At the r²SCAN + spin-orbit coupling level, K2GeAs2 (space group Ibam, No. 72) shows a magnitude of the valence-band spin splitting of 0.00 meV, a linear-in-k valence-band spin-splitting parameter of 0.00 eV Å, a conduction-electron spin splitting of 0.00 meV and a spin-splitting strength α in the conduction band of 0.00 eV Å.
According to DFT-r2SCAN, AgPd14Ni (space group Amm2, No. 38) has a 3d orbital population per Ni atom (occupied states) of 8.6, a barycentre of the filled part of the Ni 3d band referenced to the Fermi energy of -2.41 eV, a 4d orbital population per Pd atom (occupied states) of 9.3, a barycentre of the filled part of the Pd 4d band referenced to the Fermi energy of -2.54 eV, a 4d orbital population per Ag atom (occupied states) of 9.8 and a barycentre of the filled part of the Ag 4d band referenced to the Fermi energy of -4.38 eV.
According to DFT-r2SCAN, La2Mg3Ag (space group Pmm2) has a shortest Mg–Ag bond length of 2.97 Å, a shortest Mg–Mg distance of 3.03 Å, a shortest La–Mg bond length of 3.36 Å and a shortest La–Ag bond length of 3.38 Å.
According to r²SCAN+rVV10, C7H7BO3 (space group C2/c, No. 15) has a formation energy of -0.5 eV/atom.
According to r²SCAN+rVV10, CuY2Sb4 (space group P-4m2, No. 115) has a Bader partial charge averaged over Y sites of 1.68 e, a Bader partial charge averaged over Cu sites of -0.38 e and a Bader partial charge averaged over Sb sites of -0.74 e.
According to r²SCAN+U, CuAg3F6 (space group P-1, No. 2) has a 4d orbital population per Ag atom (occupied states) of 9.7, a band center ε_4d − E_VBM of occupied Ag states of -1.41 eV, a 3d orbital population per Cu atom (occupied states) of 9.1, a band center ε_3d − E_VBM of occupied Cu states of -3.59 eV, a 2p orbital population per F atom (occupied states) of 5.7 and a band center ε_2p − E_VBM of occupied F states of -3.77 eV.
At the DFT-r2SCAN level, Zr6MnBi2 (space group P-62m) shows a maximum ρλ over the transport axes of 115 ×10⁻¹⁶ Ω m².
According to r²SCAN+rVV10, UAgKTe3 (space group Cmcm, No. 63) has a principal component of the electric field gradient at the potassium site of 0.091 ×10²¹ V/m², an electric field gradient asymmetry η at the potassium nucleus of 0.96, a K quadrupolar coupling constant CQ (absolute value) of 0.133 MHz, a maximum potassium nuclear quadrupole resonance (NQR) frequency of 0.076 MHz, a principal component of the electric field gradient at the silver site of -1.68 ×10²¹ V/m² and an electric field gradient asymmetry η at the silver nucleus of 0.20.
According to DFT-r2SCAN, Ga4Ru2Zr3 (space group C2/m, No. 12) has an Im ε_inter at ħω = 3 eV of 15 and an Im ε_inter at ħω = 5 eV of 9.5.
According to DFT-r2SCAN, AlZn5Sr2 (space group Cmcm, No. 63) has a real part of the dielectric constant at a wavelength of 633 nm of -11 and an imaginary dielectric function ε2(633 nm) of 16.
According to r²SCAN+U, CoLuKO3 (space group Cmcm, No. 63) has a V/N of 16 Å3/atom.
According to DFT-r2SCAN, LiPu(HF2)2F2 (space group P21/c) has a splitting between the top valence band and the next same-spin band of 0.00 eV.
At the DFT-r2SCAN level, GaIn2Au4Ba (space group R-3m, No. 166) shows a 5p orbital population per Ba atom (occupied states) of 6.0, a barycentre of the filled part of the Ba 5p band referenced to the Fermi energy of -13.74 eV, a 5d orbital population per Au atom (occupied states) of 9.7, a barycentre of the filled part of the Au 5d band referenced to the Fermi energy of -4.80 eV, a 5s orbital population per In atom (occupied states) of 1.5 and a barycentre of the filled part of the In 5s band referenced to the Fermi energy of -5.38 eV.
At the DFT-r2SCAN level, Ag2VO3F (space group P21/c) shows an elastic stiffness constant C11 of 92.5 GPa, an elastic stiffness constant C12 of 69.0 GPa, an elastic stiffness constant C13 of 66.0 GPa, an elastic stiffness constant C22 of 119 GPa, an elastic stiffness constant C23 of 72.1 GPa and an elastic stiffness constant C33 of 89.5 GPa.
At the r²SCAN+rVV10 level, C8H4F4N2O (space group P-1, No. 2) shows a conduction-band effective mass at 14° from the a axis of 0.77 mₑ, a [11−1]-direction electron mass of 1.0 mₑ and an electron effective mass at 23° from [111] of 1.1 mₑ.
At the DFT-r2SCAN level, ZrAgZn11 (space group C2/m) shows a K0 of 107 GPa.
According to DFT-r2SCAN, PdBa4Si3 (space group Pmm2, No. 25) has an avg. Bader vol. (Ba) of 31.3 Å3, an avg. Bader vol. (Pd) of 32.6 Å3 and an avg. Bader vol. (Si) of 32.6 Å3.
At the r²SCAN+rVV10 level, PaIn2KCl8 (space group P2/m, No. 10) shows a hull distance of 82 meV atom⁻¹, a cohesive energy of 3.74 eV/atom, a calculated density of 3.30 g cm⁻³ and a spin-orbit-corrected formation energy per atom of -1.781 eV/atom.
According to DFT-r2SCAN, Ag5Li3F8 (space group R-3m, No. 166) has a basal-plane hole effective mass of 1.6 mₑ and a hole effective mass along the c axis of 1.6 mₑ.
At the r²SCAN shifted to the HSE06 gap level, MnMg2N2 (space group C2/m, No. 12) shows a b-axis refractive index at 589 nm of 1.88, a refractive index at 589 nm at 31° to the c axis of 2.32 and a n (λ = 589 nm, E at 54° to a) of 3.41.
At the DFT-r2SCAN level, Fe2Mn3Ge3 (space group P6_3/mcm, No. 193) shows a Mn magnetic moment of 3.45 μB, a Fe magnetic moment of 2.38 μB and a Ge magnetic moment of -0.14 μB.
According to r²SCAN+U+rVV10, NiRb2Br6 (space group Fm-3m, No. 225) has a PDOS(EF) of nickel 3d orbitals per eV per atom of Ni of 0.18 and a PDOS(EF) of bromine 4p orbitals per eV per atom of Br of 0.73.
At the DFT-r2SCAN level, PdMoP2 (space group P6_3/mmc, No. 194) shows a principal component of the electric field gradient at the molybdenum site of 0.31 ×10²¹ V/m², an electric field gradient asymmetry η at the molybdenum nucleus of 0.00, a Mo quadrupolar coupling constant CQ (absolute value) of 0.166 MHz, a maximum molybdenum nuclear quadrupole resonance (NQR) frequency of 0.050 MHz, a principal component of the electric field gradient at the phosphorus site of 2.22 ×10²¹ V/m² and an electric field gradient asymmetry η at the phosphorus nucleus of 0.00.
According to DFT-r2SCAN, Pd5Mg2Te (space group Pbam, No. 55) has an avg. Bader vol. (Mg) of 5.6 Å3, an avg. Bader vol. (Pd) of 19.5 Å3 and an avg. Bader vol. (Te) of 21.0 Å3.